[PBEsol+DMFT] CuWS4 (#13), at 6 GPa: largest lasting moment of a d shell in the paramagnet = 0.026 μB, largest instantaneous moment of a d shell = 0.515 μB, mass enhancement of the quasiparticles = 1.010
[PBEsol+DMFT] FeCo8 (I4/mmm): largest lasting moment of a d shell in the paramagnet = 1.689 μB, largest instantaneous moment of a d shell = 2.342 μB, mass enhancement of the quasiparticles = 2.306
[PBEsol+DMFT] LiSr2CuO4 (#123): largest lasting moment of a d shell in the paramagnet = 0.014 μB, largest instantaneous moment of a d shell = 0.804 μB
[PBEsol+DMFT] Ni2V2Se3S3 (#6): largest lasting moment of a d shell in the paramagnet = 0.553 μB, largest instantaneous moment of a d shell = 1.919 μB, mass enhancement of the quasiparticles = 1.446
[PBEsol+DMFT] Sr2Ag2CoO2Se2 (#139): largest lasting moment of a d shell in the paramagnet = 2.698 μB, largest instantaneous moment of a d shell = 2.750 μB
[PBEsol+DMFT] MnGa4 (#229): largest lasting moment of a d shell in the paramagnet = 0.651 μB, largest instantaneous moment of a d shell = 1.992 μB, mass enhancement of the quasiparticles = 1.685
[PBEsol+DMFT] face-centered cubic Ni: largest lasting moment of a d shell in the paramagnet = 0.317 μB, largest instantaneous moment of a d shell = 1.039 μB, mass enhancement of the quasiparticles = 2.246
[PBEsol+DMFT] CuRhI6 (#12): largest lasting moment of a d shell in the paramagnet = 0.050 μB, largest instantaneous moment of a d shell = 1.168 μB, mass enhancement of the quasiparticles = 1.013
[PBEsol+DMFT] Fe2NiSi (#123): largest lasting moment of a d shell in the paramagnet = 1.672 μB, largest instantaneous moment of a d shell = 2.256 μB
[PBEsol+DMFT] CrGaB2O6 (#148): largest lasting moment of a d shell in the paramagnet = 2.966 μB, largest instantaneous moment of a d shell = 3.095 μB
[PBEsol+DMFT] YMn2Sn2 (#139) (remark: not the ground state): largest lasting moment of a d shell in the paramagnet = 3.031 μB, largest instantaneous moment of a d shell = 3.303 μB
[PBEsol+DMFT] TiTa2VC3 (#160): largest lasting moment of a d shell in the paramagnet = 0.348 μB, largest instantaneous moment of a d shell = 1.842 μB, mass enhancement of the quasiparticles = 1.184
[PBEsol+DMFT] VFe2Pt2 (#12), -2% uniaxial strain along [010]: largest lasting moment of a d shell in the paramagnet = 1.721 μB, largest instantaneous moment of a d shell = 2.362 μB, mass enhancement of the quasiparticles = 2.933
[PBEsol+DMFT] NaLiCuF6 (P-31m): largest lasting moment of a d shell in the paramagnet = 0.900 μB, largest instantaneous moment of a d shell = 0.949 μB, mass enhancement of the quasiparticles = 1.000
[PBEsol+DMFT] HfMnCrO6 (#149): largest lasting moment of a d shell in the paramagnet = 2.912 μB, largest instantaneous moment of a d shell = 3.112 μB
[PBEsol+DMFT] Pt4CoNi5 (P4/mmm): largest lasting moment of a d shell in the paramagnet = 1.514 μB, largest instantaneous moment of a d shell = 1.845 μB, mass enhancement of the quasiparticles = 2.454